Calculated properties

| crystal | space group | system | theory | density of states within about 0.4 eV of the Fermi level [states/eV per atom] |
|---|---|---|---|---|
| trigonal PtPd3Te8 | P-3m1 | S substituting for Te (site 4 of 4), 12.5% S | v2-sregTM | 0.457 |
| Au4CuInSn6 | R3 | Li substituting for Au (site 1 of 4), 1 in 8 | r2SCAN | 0.383 |
| CaNiSi3 | I4mm | neutral Ni-on-Ca antisite, 25-atom cell | v2-sregTM | 0.335 |
| tetragonal Ba2PdZn3Ga4 | P-4m2 | neutral Ba vacancy defect, 30-atom cell | HSE06 | 0.368 |
| Ti6ZnBi | Pm-3 | Pb substituting for Bi, 1 in 4 | r2SCAN | 1.306 |
| cubic Laves phase NbCr2 | - | Re substituting for Cr, 1 in 16 | N12 | 1.182 |
| orthorhombic VW3N4 | Pmm2 | neutral N vacancy defect (next to 2 V and 4 W), 32-atom cell | EV93 | 0.437 |
| monoclinic Sc2Cu2Si3 | P2_1/m | neutral Cu-on-Sc antisite defect (9-fold site), 28-atom cell | PBEsol | 0.267 |